Simulation summary

formula; space group; system; theory; strain averaged over the two transverse directions [%]
Na2HgSiS4; I-42m; -1.5% uniaxial strain along [110]; HSE06; 0.351
Cs3PS3; R3m, #160; ε_[1-100] = +0.75%, uniaxial; r2SCAN; -0.169
Cu2ZnSnS4; I-4; +1% uniaxial strain along [001]; HSE06; -0.381
SrCaO2; I41/amd; -3% uniaxial strain along [110]; r2SCAN; 0.711
ordered HgSe0.8Te0.2; R3m, #160; ε_[0001] = +2.4%, uniaxial; r2SCAN; -0.738
In4Ga3P3As4; R3m; +3% uniaxial strain along [0001]; r2SCAN; -0.601
trigonal BaSi2; P-3m1; -0.8% uniaxial strain along [11-20]; r2SCAN; 0.225
Ga3BP4; R3m, #160; ε_[0001] = -2%, uniaxial; r2SCAN; 0.404
CdI2-type SiS2; -; ε_[11-20] = -0.5%, uniaxial; r²SCAN+D3(BJ); 0.089
ScBiS3; R3c, #161; ε_[1-100] = +0.8%, uniaxial; HSE06; -0.267
YSc2InN; P4/mmm, #123; ε_[110] = +1.5%, uniaxial; r2SCAN; -0.221
BeSe; P4_2/mnm, #136; ε_[001] = +1%, uniaxial; r2SCAN; -0.260